Calculated properties

| crystal | symmetry | method | G_Hill [GPa] | Hill Young's modulus E_H [GPa] | second-order elastic constant C11 [GPa] | second-order elastic constant C12 [GPa] | second-order elastic constant C44 [GPa] | ν_H |
|---|---|---|---|---|---|---|---|---|
| MgTlBi | F-43m | PET-OMat-S (machine-learned potential) | 9.71 | 26.14 | 55.34 | 14.77 | 5.64 | 0.346 |